{"compound": "zincblende silver(I) bromide", "experiment": "AgBr (Fm-3m): hole mass = 1.1 m_e", "method": "DFT (LDA)", "hole effective mass mh* harmonically averaged over directions [m₀]": 0.491}
{"compound": "CuZr", "space_group": "Cm", "system": "uniaxial strain ε = +0.8% along [100]", "experiment": "unstrained CuZr (amorphous): density = 7.3 g/cm³ (metallic glass)", "method": "DFT-PBEsol", "a-axis lattice constant [Å]": 6.479, "cell length b [Å]": 8.147, "cell length c [Å]": 5.284, "crystal density [g/cm^3]": 7.604, "average nearest-neighbor distance [Å]": 2.608, "minimum distance from Zr to its nearest neighbors [Å]": 2.672}